| Formula | Case | Functional | Remark | ε(+2/+1) above EV of bixbyite In2O3 [eV] | ε(+2/0) above EV of bixbyite In2O3 [eV] |
|---|---|---|---|---|---|
| an O vacancy near the interface of amorphous Al2O3 on bixbyite In2O3(001) | 3.0 Å into the amorphous Al2O3 from interface 1, at a site bonded to 3 Al | TASK | one site in one model; one charge is only metastable; not converged with the cell's size; a lower structure may be missing; the same calculation in HSE06 missed its lab check | 4.45 | 3.42 |